When NbMoSe4 (Pmma) is calculated with PBE+D3(BJ), the formation energy is -0.76 eV per atom. When ordered BaSc<sub>2</sub>Hf<sub>0.5</sub>Zr<sub>0.5</sub>O<sub>6</sub> (Pm, No. 6) is calculated with DFT-LDA (remark: doubtful: it includes the strain energy of another functional's geometry), the formation energy is -3.80 eV per atom.